{"formula": "amorphous Ga2O3", "case": "O atom (bonded to 3 Ga; 3.91 Å from the defect) at interstitial H (charge +1; as a hydroxyl; nearest metals Ga at 2.3 Å, Ga at 2.3 Å, Ga at 2.5 Å, Ga at 2.5 Å and Ga at 3.1 Å)", "xc": "LAK on r²SCAN geometries", "remark": "such values missed their lab check; a learned potential made the glass", "nuclear quadrupole coupling constant C_Q of ¹⁷O [MHz]": 4.10}